Simulation summary

We ran r²SCAN on a neutral Be-on-Mg antisite in MgBe2As2 (P-3m1, no. 164) (45-atom simulation cell, with respect to the elemental phases) and found that its E_f is 1.9 eV.
We ran GGA-PBE on the PdAu (110) surface (Pm-3m, no. 221) (6.8 Å thick) and found that its surface energy γ is 1.1 J/m2.
When a neutral N vacancy (site 3 of 4) in Ga3AlN4 (P3m1, no. 156) (32-atom supercell) is calculated with GGA-PBE (remark: doubtful), the M_tot per cell is 0.496 μB and the largest local magnetic moment (spin contribution) is 0.038 μB.
We ran GGA-PBE on the (001) facet of ullmannite (NiSbS) (8.9 Å thick) and found that its near-Fermi-level density of states (DOS, window half-width ≈ 0.2 eV) is 0.474 states/eV per atom.